First-principles data

r2SCAN meta-GGA run on Gd2O3 in Ia-3, (111) surface, ending in 3 O over 3 O and 3 O finished: local magnetic moment of the topmost Gd atoms = 6.82 μ_B
r2SCAN with HSE06 band edges run on ScTiSbO6 in P-31c, No. 163, W-on-Sb substitution finished: (0/-1) CTL above the VBM = 3.76 eV, (0/-1) CTL below the CBM = 0.68 eV
HSE06 hybrid DFT run on C in Fd-3m, (100) surface, ending in C over C, from the bulk band edges finished: electron affinity χ = 1.2 eV; vs experiment: electron affinity 0.65 eV (diamond, single crystal, (100) face, clean surface, UPS)
HSE06 hybrid DFT run on Ba3Si6O12N2 in P-3, (10-10) surface, ending in Si over O, from the bulk band edges finished: electron affinity χ = 0.5 eV
r2SCAN+rVV10 run on TcSbO2F8 in P2_1/c, No. 14, (10-1) face, O (out of OF2) termination above O, F (out of OF2), Tc (out of TcF), 2 F, F, 2 F, F (out of TcF), OF (out of OF2), Sb, O, Sb, 2 F (out of OF2) and TcF finished: computed surface gap = 3.05 eV
r2SCAN+rVV10 run on La4PtTe2S in P2/m, (100) surface, ending in La over TeS finished: workfunction = 2.6 eV
RPA+ on HSE06's orbitals run on gallium(III) phosphide, interstitial Zr (Zr_{i}) diffusion, charge state 0, unpaired electrons: 2 finished: migration barrier in all three dimensions = 1.55 eV
HSE06 hybrid DFT run on Ba3In4O9 in R32, No. 155, (10-11) face, 2 O termination above Ba, from the bulk band edges finished: E_vac − E_VBM = 5.8 eV
HSE06 hybrid DFT run on Mg2CdTe3 in Cc, No. 9, Mg vacancy defect, 4a (0, 0.08, 0) (remark: further charges may be stable) finished: (+2/0) CTL above the VBM = 0.56 eV, (+2/0) CTL below the CBM = 2.15 eV, (0/-1) CTL above the VBM = 1.00 eV, (0/-1) CTL below the CBM = 1.71 eV, (-1/-2) CTL above the VBM = 1.00 eV, (-1/-2) CTL below the CBM = 1.71 eV
r2SCAN meta-GGA run on copper(II) metavanadate in P-1, No. 2, neutral Cu vacancy defect, Cu-rich limit finished: formation energy of the unrelaxed defect = 5.47 eV, change in total magnetic moment = -3 μ_B
r2SCAN+rVV10 with HSE06 band edges run on CdGaSbS in R3m, S vacancy finished: no. of unpaired e⁻ (charge 0) = 0.00, no. of unpaired e⁻ (charge -1) = 1, no. of unpaired e⁻ (charge -2) = 0.00
r2SCAN meta-GGA run on Na2In in C222_1, No. 20, (010) face, 2 In termination above Na finished: workfunction = 3.0 eV
r2SCAN+U run on InTiVF6 in C2/c, No. 15, (001) face, a half layer of In termination above 3 F, from the bulk band edges finished: electron affinity χ = 2.7 eV
r2SCAN+rVV10 run on CsSmS2 in R-3m, No. 166, (10-11) face, a half layer of Cs termination above S finished: surface energy = 0.6 J/m²
r2SCAN+rVV10 run on hexagonal gallium(II) telluride in P6_3/mmc, No. 194, (0001) face, Te termination above Ga finished: surface energy = 0.1 J/m²
r2SCAN with HSE06 band edges run on SrZnF4 in I4_1/a, No. 88, S-on-F substitution (remark: further charges may be stable) finished: PL FWHM (300 K, electron capture, initial charge 0) = 0.74 eV